Simulation summary

We ran r2SCAN+rVV10 on a bilayer of H-WSTe (S-W-Te from the bottom) on H-WSTe (Te-W-S from the bottom) midway between AbA BcB and AbA CaC stacking (stacking written from the bottom layer up, anion sites capitalized) (remark: not checked against measurements) and found that its total energy relative to the AbA BcB configuration is 17.31 meV per unit cell and its vertical separation between the closest atomic planes of neighboring layers is 3.141 Å.
We ran PBEsol on HSE06 geometries on a defect pair of fluorine on the oxygen site and a vacant zirconium site (F(O)–Va(Zr)) in zircon (ZrSiO4) (charge 0, spin 1/2, about C1 symmetry, nucleus: O with 1 Si at 1.61 Å and 2 Zr at 2.15 to 2.28 Å, 2.72 Å from the atom with the most spin) (remark: this charge is never the stable one; the sign means little, as η is near 1) and found that its nuclear quadrupole coupling constant of ¹⁷O is -2.07 MHz.
We ran r2SCAN on an O atom (bonded to 2 In, 1 Ga and 1 Zn; to 1 In, 1 Ga and 1 Zn without the defect; 3.84 Å from the defect) at interstitial H (charge -1; as a hydroxyl; nearest metals Zn at 2.3 Å, Zn at 2.4 Å, In at 3.0 Å, Ga at 3.0 Å and In at 3.0 Å) in amorphous InGaZnO4 quenched at 270 K/ps (remark: such values missed their lab check; a learned potential made the glass; metals trap two of the electrons, and in HSE06 such forms are almost never as stable as charge +1) and found that its electric quadrupole coupling constant C_Q of the O-17 nucleus is 3.70 MHz and its asymmetry parameter η of the electric field gradient tensor is 0.41.
When an ordered monolayer of the phosphonic acid C18H39O3P (R-PO(OH)2 → RPO3H* + ½ H2, R = octadecyl) on pristine Ru(0001) is calculated with BEEF-vdW on rev-vdW-DF2 geometries (remark: this kind of calculation missed its lab check), the optimal packing density among 3.17, 3.97 and 4.54 (lowest energy per molecule) is 3.97 molecules/nm².